DFT results

DFT-r2SCAN gives ZrAl<sub>2</sub>BaO<sub>6</sub> [P-1] an elastic shear modulus of 47 GPa and an E of 121 GPa.
DFT-r2SCAN gives a (701)-oriented NiMg<sub>4</sub>Cu<sub>4</sub>O<sub>9</sub> surface [Imm2] (remark: may be polar) a surface energy σ of 0.89 J/m2.